According to r2SCAN+rVV10, a sheet of Hf4PtS10 [C2/m] (1 layer) (remark: doubtful: it includes the strain energy of another functional's geometry) has a ΔH_f of -1.5 eV per atom.
According to r2SCAN, Al2Ir3Mo [P4/mmm, no. 123] has a ΔH_f of -0.8 eV per atom.
According to PET-MAD-S 1.6 (machine-learned potential), Mg3Hf2 [R-3m] has a ΔH_f of 0.0 eV per atom.
At the BEEF-vdW level, C4NZr5 [Immm, no. 71] (remark: doubtful: it includes the strain energy of another functional's geometry) shows a ΔH_f of -1.1 eV per atom.